DFT results

* CsPO2H2 (Pnma), (010) surface, 9.9 Å film: DFT-PBEsol ionisation energy 5.41 eV
* hafnium pentatelluride, freestanding sheet: TASK (remark: doubtful) ionisation energy 4.89 eV
* monoclinic BiSb₂GaTe₆ (No. 8), freestanding sheet, 3-layer-thick film: BEEF-vdW ionisation energy 4.98 eV
* monoclinic SnBiSe₃ (No. 11), (010) surface, 8.1 Å slab: DFT (LDA) ionisation energy 5.19 eV
* orthorhombic CsBeF₃ (No. 19), (001) surface, 6.5 Å slab: DFT-PBEsol ionisation energy 7.12 eV
* monoclinic KHO (No. 14), (010) surface, 9.8 Å slab: HSEsol ionisation energy 5.10 eV
* KHg2AlS4 (I222), (010) surface, 11.2 Å film: DFT-HSE06 ionisation energy 6.87 eV
* monoclinic InAlPSb (No. 9), (010) surface, 17.0 Å slab: DFT-HSE06 ionisation energy 5.34 eV
* rhombohedral scandium(III) telluride (No. 148), (112̄0) surface, 14.1 Å slab: DFT-PBEsol ionisation energy 5.32 eV
* monoclinic titanium(IV) sulfide (No. 12), freestanding sheet, 3-layer-thick film: r2SCAN-L ionisation energy 5.93 eV
* monoclinic ScBi₂AlO₆ (No. 14), (010) surface, 8.4 Å slab: HISS ionisation energy 6.40 eV
* monoclinic gallium(II) iodide (No. 5), (100) surface, 8.2 Å slab: DFT-PBEsol ionisation energy 6.26 eV
* rhombohedral GaAlSe₃ (No. 161), (112̄0) surface, 12.9 Å slab: DFT-PBEsol (remark: doubtful: the cells may differ in a second way, such as a distortion that only some of them made, so their differences needn't come from the stated change) ionisation energy 6.08 eV
* Hg2ZnSeTe2 (Cm), (010) surface, 8.8 Å film: DFT-PBEsol ionisation energy 5.17 eV
* trigonal NaAg₂TlSe₂ (No. 164), (112̄0) surface, 11.1 Å slab: DFT-PBEsol ionisation energy 4.53 eV
* ordered PtS₀.₇₅Se₁.₂₅, freestanding sheet: LAK (remark: doubtful) ionisation energy 5.88 eV
* cubic AcSCl (No. 216), (110) surface, 17.2 Å slab: DFT-PBEsol ionisation energy 4.99 eV
* SiP, Al substituting for Si in a sheet, 1 in 32: r2SCAN+rVV10 (remark: doubtful) ionisation energy 6.08 eV
* trigonal YAgSe₂ (No. 164), (112̄0) surface, 12.1 Å slab: mBEEF ionisation energy 5.68 eV
* monoclinic Pb₆S₅Te (No. 10), (110) surface, 3.7 Å slab: DFT-PBEsol ionisation energy 4.27 eV
* OsTlO3 (R-3), (10-11) surface, 9.0 Å film: DFT-HSE06 ionisation energy 4.25 eV
* hexagonal lithium borocarbide (No. 194), (112̄0) surface, 8.2 Å slab: vdW-DF-cx ionisation energy 4.62 eV
* monoclinic RbBS₃ (No. 14), (001) surface, 11.2 Å slab: DFT-r2SCAN ionisation energy 5.07 eV
* monoclinic ZrNbNO₃ (No. 4), (100) surface, 14.9 Å slab: OFR2 ionisation energy 6.73 eV